Compound, System, Method, Remark, Core-level C 1s binding-energy shift (relative to C bonded to 3 H and C in gaseous BEt3) [eV]
α-cristobalite SiO2(101) surface with 4.9 single silanol groups per nm², "C atom (in C2H5Cl3Ta; bonded to 3 H and C) of the adsorbed product of the step O-TaCl4* + BEt3 → O-TaEtCl3* + BEt2Cl (earlier: TaCl5 binds at O-H and loses Cl as HCl), coverage 0.61 per nm²", HSE06 ΔSCF on r2SCAN+rVV10 geometries, not checked against measurements; the product may have lower forms, 0.05